- rock-salt ZnO (001) surface, slab thickness = 14.9 Å: vdW-DF-cx CBM depth below vacuum 3.9 eV; vs expt.: ZnO (wurtzite, P63mc): electron affinity = 4.35 eV
- chalcopyrite MgGeP2 (110) surface, slab thickness = 6.2 Å: HSE06@PBE calculated band-gap energy 1.3 eV; vs expt.: bulk MgGeP2 (sphalerite, F-43m): band gap = 2.0 eV
- SrAgCoAs2 (100) surface (P4/nmm, #129), slab thickness = 8.7 Å: revPBE work function 3.7 eV
- NaSbSeTe (Pmn21): PBE+D3(BJ) (remark: doubtful: the gap is so narrow that the bands may be inverted) harmonic average of the effective mass of holes over crystal directions 0.055 m_0
- CrAsBr (R3m): DFT-PBEsol c12 24.89 GPa, c13 22.02 GPa, c33 86.21 GPa, c44 19.41 GPa
- wurtzite Si0.5Ge0.5 (11-20) surface (P63mc, #186), film thickness: 7.9 Å, termination: H: DFT (r2SCAN) (remark: doubtful: it includes the strain energy of another functional's geometry) E_surf with the bulk solid and H2 molecules as reference states 0.246 J/m²
- Ti2V2CN (100) surface (C2/m, #12), slab thickness = 10.2 Å: DFT (r2SCAN) net magnetic moment μ 0.1 μB/atom
- In5GaTe6, 2D sheet: DFT-PBEsol CBM depth below vacuum 3.9 eV
- WRuO4 (P-421m, #113), oxygen-site nitrogen (N(O)) (next to 2 Ru and 1 W), 1-in-16 replacement: DFT (r2SCAN) substitution energy E_sub 2.1 eV
- BiSb3Te6, 2D sheet: DFT-PBE calculated max. energy gap near EF 0.774 eV, calculated E_LUMO − E_HOMO 0.774 eV
- LaLuO3 (P3m1): DFT-PBE (remark: doubtful: the cell is unstable against strain in DFT) c11 205.4 GPa, c12 141.2 GPa, c13 77.25 GPa, c33 141.6 GPa, c44 62.25 GPa
- Nb2O5 (Pmmn, #59), oxygen-site chlorine (Cl(O)) (next to 3 Nb), 10% Cl-doped: DFT-PBEsol a 3.878 angstrom, b lattice parameter 13.02 angstrom, c 3.894 angstrom, average of the 3 shortest interatomic distances from the doping site 2.473 angstrom, lattice volume change on a per-atom basis 0.717 %
- TiTa2NbCo8 (P3m1): MACE-MPA-0 (machine-learned potential) formation energy from the elements -0.2 eV atom⁻¹
- RuCoAl2 (110) surface (P4/mmm, #123), slab thickness = 4.1 Å: DFT-PBEsol N(E) within ~0.2 eV of EF 1.354 states/eV per atom, spin polarization ratio near the Fermi energy -43.17 %, maximum spin magnetic moment on a single atom 0.984 μB
- Nb2CN (10-10) surface (R-3m, #166), slab thickness = 5.4 Å: DFT-PBE N(E) within ~0.2 eV of EF 0.448 states/eV per atom
- NbMoS4 (Cm, #8), 2D sheet, 2 ML: DFT (LDA) work function 6.4 eV
- bcc Nb (001) surface, slab thickness = 8.2 Å: DFT-PBEsol γ_surf 2.6 J/m²; vs expt.: Nb (Im-3m): mean surface energy = 2.1 J/m² (high temperature, printed temperature unit doubtful)
- wurtzite GeC (10-10) surface (P63mc, #186), film thickness: 14.0 Å, termination: H: HSE06@PBE calculated minimum direct energy gap 3.434 eV
- TiSiO4 (010) surface (Cmmm, #65), slab thickness = 9.5 Å: DFT-PBE CBM depth below vacuum 6.8 eV
- CdNiSe2 (11-20) surface (R3m, #160), slab thickness = 4.1 Å: DFT-PBE work function 5.1 eV
- Li3AlGa2S6 (C2, #5): r2SCAN+D3(BJ)-ATM conduction-band effective mass 0.26 m_0
- MgZnAl4O8 (F-43m, #216): DFT (r2SCAN) (remark: doubtful) harmonic average of the effective mass of holes over crystal directions 1.103 m_0
- rock-salt TiC (Fm-3m, #225), titanium-site tantalum (Ta(Ti)), 1-in-16 replacement: DFT-PBEsol N(E) within ~0.4 eV of EF 0.174 states/eV per atom
- Zn3S2Se (Imm2, #44), zinc-site cadmium (Cd(Zn)) (next to 2 S and 2 Se), 1-in-15 replacement: DFT-PBE (remark: doubtful: it includes the strain energy of another functional's geometry) substitution energy E_sub 0.4 eV